Simulation summary

crystal  space group  case  theory  remark  result
ScIn2CrO6  R3  -  r2SCAN meta-GGA  -  elastic stiffness c44 89.65 GPa; largest atomic spin magnetic moment 2.587 μB; ν (Hill average) 0.306; longitudinal wave speed cL in a polycrystal 7.068 km/s; vt (polycrystal) 3.737 km/s; elastic Debye temperature θD 549.1 K
CoCu3Al4  #123  (1 1 0) facet, 10.3 Å slab  r2SCAN+rVV10  -  calculated VBM–CBM gap 0.00 eV
CeOBiS2  #129  (1 0 1) facet, 7.8 Å slab  DFT (PBEsol)  -  avg. NN distance rNN 2.488 angstrom; distance between the top and bottom atomic planes of the slab 6.246 angstrom; minimum nearest-neighbour distance 2.082 angstrom
Lu2Ni2In  #127  (1 0 0) facet, 3.6 Å slab  r2SCAN+SOC  -  D(E) averaged from about 0.2 eV below to about 0.2 eV above EF 0.653 states/eV per atom
hexagonal Ti5Si3  -  Nb(Ti) (8-fold site), on 1 of 20 sublattice sites  DFT (PBEsol)  -  D(E) averaged from about 0.4 eV below to about 0.4 eV above EF 0.696 states/eV per atom
TiS2  #141  Sc(Ti), on 1 of 8 sublattice sites  MACE-MPA-0 (machine-learned potential)  -  substitution energy E_sub -0.65 eV
Heusler MnCo2Sn  -  In(Mn), on 1 of 8 sublattice sites  DFT (PBEsol)  -  substitution energy E_sub 1.00 eV
HfTi2Sb  #63  (0 0 1) facet, 7.8 Å slab  HSE06 hybrid DFT  -  D(E) averaged from about 0.2 eV below to about 0.2 eV above EF 0.802 states/eV per atom
Ti3Te2  #139  free-standing 2D crystal, number of layers: 1  vdW-DF-cx  -  workfunction 4.22 eV
La2Rh2Pd  P4/mbm  (100) surface, 11.0 Å film  r2SCAN+SOC  doubtful: it includes the strain energy of another functional's geometry  surface energy 1.08 J/m2
YScIrNi  F-43m  -  PBEsol+DMFT  -  largest paramagnetic-state d-shell local moment at long times 0.100 μB; maximum short-time (τ = 0) d-shell moment 0.994 μB; m*/m_band 1.163
Ca3Ag2Ga  #123  La(Ca) (next to 8 Ag), dopant: La, 16.7%  HSE06 hybrid DFT  -  D(E) averaged from about 0.4 eV below to about 0.4 eV above EF 0.544 states/eV per atom